compound  symmetry  system  theory  remark  result
intermetallic Nb₂In₅  -  (100) slab, ≈10-Å-thick layer  r2SCAN  -  work function 4.19 eV
Cd3 Se2 Te1  Fdd2  (0 1 0) surface plane, 6.6-Å-thick slab  bond-order (force field)  -  surface energy 0.66 J/m2
intermetallic WCr  Imma  (0 0 1) surface plane, 4.3-Å-thick slab  r²SCAN+rVV10  -  work function 4.77 eV
titanium molybdenum carbide TiMoC  R3m  tantalum substituting for molybdenum (site 2 of 2), 1 out of 8  HISS  -  density of states within about 0.4 eV of the Fermi level 0.484 states/eV per atom
L12 AuCu3  Pm-3m  Hf substituting for Au, 1 in 8  LDA  -  density of states within about 0.4 eV of the Fermi level 0.325 states/eV per atom
Au4 O4 Si1  P4₂/n  -  r2SCAN  doubtful: two programs disagree under PBEsol  lattice constant c 5.528 Å; mean distance to the nearest neighbour 1.838 Å
barium gold phosphide Ba₂AuP  -  (110) slab, ≈8-Å-thick layer, indices in the ordered crystal's lattice basis  HSE06  -  ionization energy 3.04 eV
gallium selenide GaSe₂  P1̄  -  HSE06+D3  -  volume 26.9 Å³/atom
Ga (gallium)  -  (010) slab, roughly 12 Å in thickness, outermost Ga sites occupied by In  HSE06  -  calculated band gap 0.00 eV
HfTaS2Se2  Cm  sheet, 2 layers  rVV10  -  cleavage energy 0.46 J/m2
intermetallic SrCaGa₂  Amm2  (1 1 0) surface plane, 9.1-Å-thick slab  HSE06  doubtful: it includes the strain energy of another functional's geometry  surface energy 0.66 J/m2
As5 B1 Ga2 In2  I4̄m2  phosphorus substituting for arsenic (next to 4 Ga), 1 out of 25  OFR2  doubtful: it includes the strain energy of another functional's geometry  substitution energy -0.12 eV
Ni2Sn3  R-3c  -  r2SCAN  -  lowest optical phonon at the zone centre (negative if imaginary) 43.32 cm⁻¹
SrRh2P2  P3221  neutral Sr vacancy, 30-atom cell, from the pure elements  r2SCAN  -  formation energy 3.98 eV
orthorhombic silver indium sulfide  -  (1 0 0) surface plane, 10.5-Å-thick slab  PBEsol  -  electron affinity 4.89 eV
Cd1 Hg3 S1 Te4 Zn1  Cm  -  Stillinger-Weber (force field)  -  elastic Debye temperature 167.5 K
intermetallic Co₄Ag₅Cu₃  P3m1  -  r2SCAN  -  density of states within about 0.4 eV of the Fermi level 0.557 states/eV per atom; spin polarisation near the Fermi level -52.00 %; largest spin moment on one atom 2.088 μB
Ge1 N1 Ti2  P6₃/mmc  -  r2SCAN  -  lattice constant a 3.024 Å; lattice constant c 12.88 Å
La2InGe2  P4/mbm  Ga substituting for In, 1 in 6  r²SCAN+SOC  -  density of states within about 0.4 eV of the Fermi level 0.434 states/eV per atom
intermetallic SrSc₄Ni₅  P4/mmm  -  MACE-MPA-0 (machine-learned potential)  -  elastic constant C44 23.45 GPa; Poisson's ratio (Hill average) 0.310; longitudinal speed of sound in a polycrystal 4.758 km/s; transverse speed of sound in a polycrystal 2.496 km/s; elastic Debye temperature 320.8 K
Al2 Mg1 S3 Se1  Cm  -  TM  doubtful  mean electron effective mass 0.41 m_e
C1 Si6  R3m  germanium substituting for carbon (site 1 of 2), 1 out of 8  AM05  -  density of states within about 0.4 eV of the Fermi level 0.085 states/eV per atom
lanthanum palladium phosphide La₂Pd₆P  R3̄m  (0001) surface plane, 17.0-Å-thick slab  OFR2  -  work function 4.08 eV
scandium indium nitride ScIn₄N₅  Cm  (0 1 0) surface plane, 3.5-Å-thick slab  HISS  -  electron affinity 3.08 eV
Br4 I2 K2 Te1  C2/m  (0 0 1) surface plane, 6.4-Å-thick slab  vdW-DF-cx  doubtful: it includes the strain energy of another functional's geometry  surface energy 0.14 J/m2
LaNiGe2  Pnma  (110) surface, 9.0 Å film  r2SCAN  -  surface energy 1.11 J/m2
cadmium mercury telluride Cd₅Hg₃Te₈  Cm  copper substituting for mercury (site 1 of 3), 1 out of 6  HSE06  -  calculated widest gap near the Fermi level 0.756 eV; calculated gap between filled and empty levels 0.000 eV
intermetallic CaMgAl₄  F4̄3m  neutral aluminum on the magnesium site, 48 atoms/cell  PBEsol  doubtful  density of states within about 0.4 eV of the Fermi level 0.557 states/eV per atom
CuTa₂O₆ (copper(II) tantalate)  P1̄  (1 0 0) surface plane, 14.6-Å-thick slab  PBEsol  not the ground state  largest spin moment on one atom 0.617 μB
indium aluminum nitride In₂Al₃N₅  R3m  neutral nitrogen vacancy defect (site 4 of 5), pure-element reservoirs, 40-atom supercell  PBEsol  -  formation energy 3.96 eV
intermetallic Sc₆NiGa₂  P6̄2m  neutral scandium interstitial, pure-element reservoirs, 27-atom supercell  r²SCAN+rVV10  doubtful: a missing or small moment may come from starting with too little spin, or none  formation energy 1.82 eV
intermetallic SrY₃In₄  P4/mmm  neutral yttrium on the indium site, pure-element reservoirs, 32-atom supercell  HSE06  doubtful: it includes the strain energy of another functional's geometry  formation energy 1.27 eV